DFT results

Formula & System & Method & Remark & Molecular adsorption energy (negative if bound) [eV] \\
\hline
a-SiO$_2$ with an OH site density of 4.1 sites/nm² & tris(acetylacetonato)ruthenium adsorbed on a full inhibitor layer of acetic acid (bound by AcOH + OH* → C2H3O2* + H2O; 3.4 per nm²), less one molecule per cell,, 1.45 nm² periodic slab model & HSE06-D3(BJ)//r2SCAN+rVV10 & not checked against measurements; crowded by its periodic images; one patch of a glass that a learned potential made; the slab has a lower form & -1.19 \\